When an atomically thin sheet of FePTe3 (C2/m, #12) (2 layers) is calculated with rev-vdW-DF2 (remark: doubtful), the energy of cleavage is 0.4 J m⁻².

We ran r2SCAN+D3(BJ) on an atomically thin sheet of gold(I) sulfate (Fddd, #70) (1 layer) and found that its energy of cleavage is 0.3 J m⁻².

When an atomically thin sheet of mercuric sulfate (Pmn21, #31) (1 layer) is calculated with PBE+D3(BJ), the energy of cleavage is 0.6 J m⁻².

When a sheet of WMoS2Te2 (Cm) (2 layers) is calculated with vdW-DF-C09, the energy of cleavage is 0.7 J m⁻².

We ran PET-OMAD-S+D3(BJ) (machine-learned potential) on an atomically thin sheet of Mo2S3Se (C2/m, #12) (2 layers) and found that its energy of cleavage is 0.9 J m⁻².

We ran PBEsol+D3 on a sheet of hexagonal GaTe (P63/mmc) (2 layers) and found that its energy of cleavage is 0.3 J m⁻².

When an atomically thin sheet of CuGaI4 (C2/m, #12) (3 layers) is calculated with DFT (LDA), the energy of cleavage is 0.1 J m⁻².

We ran r2SCAN+SOC on an atomically thin sheet of InGaSe2 (R3m, #160) (2 layers) (remark: doubtful: it includes the strain energy of another functional's geometry) and found that its energy of cleavage is 0.0 J m⁻².

We ran PET-MAD-S 1.6+D3(BJ) (machine-learned potential) on an atomically thin sheet of In4Te2SeS (Pm, #6) (1 layer) and found that its energy of cleavage is 0.3 J m⁻².

When a sheet of CaSnF2I2 (P4mm) (1 layer) is calculated with DFT (LDA), the energy of cleavage is 0.2 J m⁻².

When a sheet of C (R-3m) (2 layers) is calculated with rev-vdW-DF2, the energy of cleavage is 0.4 J m⁻².

When an atomically thin sheet of InGaS2 (R3m, #160) (1 layer) is calculated with PBEsol+D3, the energy of cleavage is 0.3 J m⁻².

We ran DFT (LDA) on an atomically thin sheet of HfTiSe2Te2 (P2/m, #10) (1 layer) and found that its energy of cleavage is 0.4 J m⁻².

We ran PBE+D3(BJ) on a sheet of Zn2AsBr (R3m) (1 layer) and found that its energy of cleavage is 0.3 J m⁻².

When a sheet of WReSe4 (Cm) (2 layers) is calculated with PBE+D3(BJ), the energy of cleavage is 0.6 J m⁻².

When an atomically thin sheet of antimony selenide (Pnma, #62) (1 layer) is calculated with PBE+D3(BJ), the energy of cleavage is 0.5 J m⁻².

When a sheet of α-SnSe (Pnma) (4 layers) is calculated with rev-vdW-DF2, the energy of cleavage is 0.5 J m⁻².

We ran DFT (LDA) on an atomically thin sheet of boron nitride (Fmm2, #42) (1 layer) and found that its energy of cleavage is 0.2 J m⁻².

We ran r2SCAN+D3(BJ) on an atomically thin sheet of indium monotelluride (R3m, #160) (2 layers) and found that its energy of cleavage is 0.2 J m⁻².

When an atomically thin sheet of gray arsenic (R-3m, #166) (3 layers) is calculated with rev-vdW-DF2 (remark: doubtful), the energy of cleavage is 0.6 J m⁻².

When an atomically thin sheet of Ga2Te2ClI (P2/m, #10) (2 layers) is calculated with PBE+D3(BJ), the energy of cleavage is 0.2 J m⁻².

We ran SevenNet-0+D3(BJ) (machine-learned potential) on an atomically thin sheet of 3R-gallium selenide (2 layers) and found that its energy of cleavage is 0.3 J m⁻².

We ran rVV10 on a sheet of NbWTe4 (Cm) (2 layers) and found that its energy of cleavage is 0.5 J m⁻².

When an atomically thin sheet of ZrSn2S6 (C2/m, #12) (2 layers) is calculated with rev-vdW-DF2, the energy of cleavage is 0.3 J m⁻².